Task: estimate the HISS result for interstitial H near the interface of amorphous Al2O3 on β-Ga2O3(-201) (5.3 Å into the amorphous Al2O3 from interface 1, bonded to 1 O at charge +1, bonded to 2 Al at charge -1) (remark: one site in one model; shallow levels aren't counted).
Answer: stable charge with the Fermi level at the VBM of β-Ga2O3 1 e and stable charge with the Fermi level at the CBM of β-Ga2O3 -1 e